rhombohedral SnSi3C(11-20) slab in R3m, no. 160, 5.5 Å thick by DFT-r2SCAN -> ⟨dNN⟩ 2.086 Å, geometric slab thickness excluding atomic radii 4.934 Å, minimum interatomic distance 1.534 Å
tetragonal Ti3ZnAl2 in P4/mmm, no. 123 by vdW-DF2 -> DOS within ~0.2 eV of EF 0.939 states/eV per atom